Simulation summary

1. 4H-silicon carbide, C–Ga defect pair (C_i–Ga_Si), 4H polytype, charge 0, spin 1/2, on the quasi-cubic site of Si, about Cs symmetry, nucleus: Si with 5 C at 1.84 to 1.98 Å, 1.97 Å from the atom with the most spin: r²SCAN on HSE06 geometries (remark: the isotropic part lacks core polarization) isotropic hyperfine constant a(²⁹Si) 31.8 MHz, silicon-29 dipolar hyperfine coupling constant (A∥ − A_iso)/2 2.10 MHz
2. diamond cubic silicon, In–Au defect pair (In_Si–Au_Si), charge 0, spin 1, about C3v symmetry, nucleus: Si with 3 Si at 2.33 to 2.35 Å and 1 In at 2.54 Å, 4.26 Å from the atom with the most spin, mean of 3 alike: PBEsol on HSE06 geometries (remark: the ground state is unsure; the isotropic part lacks core polarization) isotropic hyperfine constant a(²⁹Si) -5.22 MHz, silicon-29 dipolar hyperfine coupling constant (A∥ − A_iso)/2 -2.98 MHz